## Cu₃Ru in P4/mmm, No. 123, +1.5% shear strain between [110] and [001]
vdW-DF results
density of states within about 0.2 eV of the Fermi level: 0.869 states/eV per atom
mean Fermi velocity: 3.998 10⁵ m/s
energy relative to the unstrained cell: 0.669 meV/atom
shear stress: 1.087 GPa

## VFe in Pm-3m, -0.5% biaxial strain in the (001) plane
PET-OMat-S (machine-learned potential) results
energy relative to the unstrained cell: 0.209 meV/atom
mean in-plane stress, positive in tension: -0.680 GPa

## NiZn₂H₄ in Cmmm, No. 65
PET-OMat-S (machine-learned potential) results
lowest optical phonon at the zone centre (negative if imaginary): -623.8 cm⁻¹

## ordered Zn₀.₅Hg₀.₅I₂ in P4̄m2, No. 115, -2.4% uniaxial strain along [100]
SevenNet-0+D3(BJ) (machine-learned potential) results
volume: 37.4 Å³/atom